DFT results

r2SCAN+SOC run on NaZnZr2F11 (C2/m), electrons (remark: The electrons are so heavy that they may hop rather than move in bands, which the calculation assumes) finished: Seebeck coefficient at 900 K (doping 1e+18 per cm³) = -803 μV/K, Seebeck coefficient at 900 K (doping 1e+19 per cm³) = -604 μV/K, Seebeck coefficient at 900 K (doping 1e+20 per cm³) = -405 μV/K, Seebeck coefficient at 900 K (doping 1e+21 per cm³) = -200 μV/K